DFT results

[r2SCAN+rVV10] single Cu adatom on Ru(0001) with Ti in a quarter of its top layer (remark: the added element's arrangement is assumed): distance to the closest Ru atom at the energetically most favorable site = 2.50 Å, vertical distance above the outermost atom of the clean surface, at the minimum-energy site = 1.81 Å, net atomic charge from Bader analysis at the most stable site = -0.01 e, magnitude of the Hirshfeld atomic spin population N↑ − N↓ of the adatom at the minimum-energy site = 0.00 μ_B
[transition-state theory on rev-vdW-DF2//r2SCAN+rVV10] Mo (110), bare, reaction MoCp2H2 → MoH(C5H5)2* + H* (MoCp2H2 = bis(cyclopentadienyl)dihydridomolybdenum), 1.12 nm² slab cell, gas phase at 10 Pa (remark: this method missed its lab check on sticking probabilities; a lower path may exist; the saddle may be that of another motion): decadic logarithm of the reaction probability per incident molecule at 250 °C = 0.0
[rev-vdW-DF2] SiH3Cl adsorbed on Ru/Si-terminated CsCl-type RuSi(110) (remark: some starts fell apart, so it may be short-lived): ΔZPE of adsorption = -0.02 eV, net Bader charge of the adsorbate = 0.03 e, adsorption-induced work function change at a coverage of one adsorbate per 0.97 nm² = 0.04 eV, ω_max of the adsorbate (harmonic) = 2162 cm⁻¹
[r²SCAN] Al4Ca in I4/mmm, Ca on Al's site, the 4d Al site: defect relaxation volume (180-site supercell) = 23.4 Å³, d_min(defect–Al) = 2.85 Å
[HSE] monoclinic HfO2 in P21/c, N in an interstitial position complexed with a Ti-on-Hf substitution (N_i–Ti_Hf), minimum-energy configuration at every charge state (remark: the supercell may bias an open shell's anisotropy; not checked against measurements): lowest diagonal component of the elastic dipole tensor in its principal axes, for charge state +2 and a Fermi level at the valence band edge (positive if it swells the crystal) = -2.9 eV, median eigenvalue of P_ij for q = +2 and E_F = E_v (positive = lattice expansion) = 0.1 eV, P_max(q = +2, E_F = E_VBM), largest eigenvalue of the elastic dipole tensor (positive = expansion) = 3.1 eV
[optB88-vdW//rev-vdW-DF2] reaction Mo((CH3)3CN)2* → Mo(CH3C(CH2)(CH3)N)((CH3)3CN)* + H* on Si-terminated Mo3Si(110) (remark: this method puts whole depositions too far uphill): ΔE_r (each adsorbed species calculated separately) = 0.67 eV
[r2SCAN+rVV10] one Sn atom on free-standing pristine monolayer 1T-ZrS2, where it lands (remark: this method missed its lab check): atom-to-midplane distance of the sheet = 3.25 Å
[optB88-vdW//rev-vdW-DF2] splitting of surface-bound Si2H6 into 2 surface-bound SiH3 fragments on iridium(111) with a pre-existing silicon coverage of 7.8 atoms per nm², lateral cell area: 1.03 nm² (remark: the same calculation in rev-vdW-DF2 missed its lab check on clean surfaces' barriers): energy barrier for the surface reaction from the adsorbed initial state = 0.85 eV, reverse activation energy relative to the separately adsorbed products = 2.08 eV, apparent activation energy relative to the gas-phase reactant = 0.43 eV
[PBE0-D3(BJ)//ωB97X-D3(BJ)] the gas-phase ion-pair formation e⁻ + Ru(acac)(cod) → Ru(cod)⁺ + acac⁻ + e⁻, acac: acetylacetonato, cod: 1,5-cyclooctadiene (remark: not checked against measurements): 0 K thermochemical limit for the reaction = 7.52 eV
[B2GP-PLYP-D3(BJ)//ωB97X-D3(BJ)] the gas-phase dissociative ionization e⁻ + SiMe3Br → SiMe2Br + CH3⁺ + 2 e⁻ (remark: not checked against measurements): 0 K thermochemical limit for the reaction = 13.60 eV
[r2SCAN on HSE06 geometries] alpha-quartz SiO2 in P3221, vacant O site complexed with a C-on-Si substitution (VO–CSi), charge -1, spin 1/2, about C1 symmetry, nucleus: O with 2 Si at 1.62 to 1.65 Å, 3.08 Å from the atom with the most spin: e²qQ/h for ¹⁷O = -6.08 MHz, spin density integrated over the atom's Voronoi cell = 0.009 electrons
[RPBE] BH3 adsorbed on TiN(111), with a full layer of NH in the places of the next N, coverage 1.08 per nm², intact (remark: an idealized termination; a bond of the surface opens): shortest B_ads–N_surf bond distance = 1.59 Å